Computed values

- Fe₄CaBaO₇ (space group Cc): PBE+U lattice parameter along the a axis 6.559 Å, lattice parameter b 10.99 Å, c-axis length 10.48 Å, conventional unit-cell parameter β 90.40 deg
- WReSTe3 (space group P3m1): r²SCAN+rVV10 average DOS within approximately ±0.2 eV of the Fermi level 0.418 states/eV per atom
- MoYSe₃ (space group P3m1): DFT (LDA) (remark: doubtful: it includes the strain energy of another functional's geometry) formation energy from the elements -0.73 eV atom⁻¹
- InGa5N6 (space group Cm): DFT-PBE (remark: doubtful: it includes the strain energy of another functional's geometry) formation energy from the elements -0.31 eV atom⁻¹
- Nb₂Zr₂HfN₅ (space group R3m), (0001)-plane biaxial strain: -1.6%: DFT-PBE (remark: doubtful) strain energy per atom 7.839 meV atom⁻¹
- Ge₂Sn₃SiN₈ (space group Pm), (100)-plane biaxial strain: -0.75%: DFT (r2SCAN) (remark: doubtful) directionally averaged hole effective mass (harmonic mean) 1.942 m₀
- Zn₂HgCd₃S₆ (space group Cm), under uniaxial strain of +2.4% in the [100] direction: PET-OMat-S (machine-learned potential) average volume per atom 24.4 Å3/atom
- In₄As₃P (space group P-43m), biaxially strained by +2.4% in the (001) plane, cell otherwise fixed: PET-OMat-S (machine-learned potential) strain energy per atom 11.02 meV atom⁻¹, average in-plane normal stress (+ tensile, − compressive) 2.421 GPa
- Rh₂ThSi₂ (space group I4/mmm), (100)-plane biaxial strain: +2.4%: r²SCAN+rVV10 average DOS within approximately ±0.2 eV of the Fermi level 0.490 states/eV per atom, strain energy per atom 16.88 meV atom⁻¹, average in-plane normal stress (+ tensile, − compressive) 6.404 GPa
- NbTaN₂ (space group P-6m2): RPBE (remark: doubtful: it includes the strain energy of another functional's geometry) formation energy from the elements -0.99 eV atom⁻¹
- NbSiC2 (space group P3m1): SevenNet-l3i5 (machine-learned potential) G_H 56.57 GPa, Hill Young's modulus E_H 154.5 GPa, C11 291.9 GPa, C12 129.4 GPa, C13 143.2 GPa, C33 312.2 GPa
- TaTi3Se8 (space group P-3m1), +3.6% biaxial strain in the (0001) plane: PBE+D3(BJ) average DOS within approximately ±0.4 eV of the Fermi level 0.406 states/eV per atom, strain energy per atom 22.83 meV atom⁻¹, average in-plane normal stress (+ tensile, − compressive) 4.782 GPa
- SiGe₃ (space group P-6m2): DFT (LDA) minimum optical phonon frequency ω_min at the Γ point (imaginary modes negative) 53.38 cm^-1
- SnGe₂S₃ (space group Cm): PET-OMAD-S (machine-learned potential) incompressibility 41 GPa
- Ag₃I₂Br (space group P-6m2): DFT-PBE effective mass of electrons 0.15 m₀
- SnGeSi₆ (space group P-42m): DFT-PBE average volume per atom 22.5 Å3/atom
- Sn₂Au₃Ni₃ (space group Pm): LAK (remark: doubtful: it includes the strain energy of another functional's geometry) formation energy from the elements 0.14 eV atom⁻¹
- Ti₂SSe₃ (space group P3m1): rev-vdW-DF2 average DOS within approximately ±0.2 eV of the Fermi level 0.267 states/eV per atom
- NaLaPb2O6 (space group Amm2): vdW-DF-cx computed band gap 0.00 eV
- Ta₂ZrHfO₈ (space group C222): DFT-PBEsol (remark: doubtful: it includes the strain energy of another functional's geometry) formation energy from the elements -2.97 eV atom⁻¹
- AlCo₂La₂As (space group P4mm), (001)-plane biaxial strain: +1.5%: PW91 total magnetic moment per atom 0.19 μ_B/atom
- Zn2AsBr (space group P2), +1.6% biaxial strain in the (001) plane, other dimensions held: PBE+D3(BJ) average distance from each atom to its closest neighbor 2.425 Å, shortest As–neighbor distance in the first coordination shell 2.384 Å, longest As bond length in the first coordination shell 2.554 Å
- CSi₃ (space group R3m), (0001)-plane biaxial strain: +1.2%: MACE-MPA-0 (machine-learned potential) strain energy per atom 1.433 meV atom⁻¹, average in-plane normal stress (+ tensile, − compressive) 1.317 GPa
- Cd₂SeTe (space group P3m1), biaxially strained by +1.6% in the (0001) plane, cell otherwise fixed: DFT-PBEsol (remark: without LO-TO splitting) highest Γ-point phonon frequency 169 cm^-1